DFT results

Task: estimate the r²SCAN result for Co5NiPt2 intermetallic (space group Amm2, no. 38).
Answer: crystal density 12.75 g/cm³, mean nearest-neighbour (NN) spacing 2.477 Å, average distance between Pt and its 12 nearest neighbours 2.611 Å and average distance between Ni and its 12 nearest neighbours 2.541 Å

Task: estimate the GGA-PBEsol result for Ca4Mg3 intermetallic (space group R-3, no. 148).
Answer: density of states within about 0.4 eV of the Fermi energy 0.902 states/eV per atom

Q: What does GGA-PBEsol give for a neutral Ti-on-Ni antisite (site 1 of 4) in Ti3MoNi4Si4 (space group Pm) (24-atom cell, from the pure elements)?
A: The E_f is 1.54 eV.

Q: What does GGA-PBEsol give for CrCuSr2O3S(100) surface (space group P4/nmm, no. 129) (9.7 Å thick layer)?
A: The E_surf is 0.97 J/m².

Task: estimate the vdW-DF2 result for Ag replacing Ru in Ti6RuCo3Cu2 intermetallic (space group P4mm, no. 99) (1 out of 4) (remark: doubtful).
Answer: cell spin magnetic moment 1.919 μ_B

Task: estimate the r²SCAN result for a (110)-oriented surface of Pd4CuAl3 intermetallic (space group P4/mmm, no. 123) (6.4 Å thick layer).
Answer: E_surf 1.40 J/m²

Task: estimate the HSE result for Ru substituting for Ta in GdTaO4 (space group P2/c) (1 in 4) (remark: doubtful).
Answer: calculated largest spacing between adjacent energy levels near the Fermi level 2.527 eV

Task: estimate the GGA-PBEsol result for Cd replacing Zr in tetragonal ZrO2 (1 out of 16).
Answer: substitution energy 11.06 eV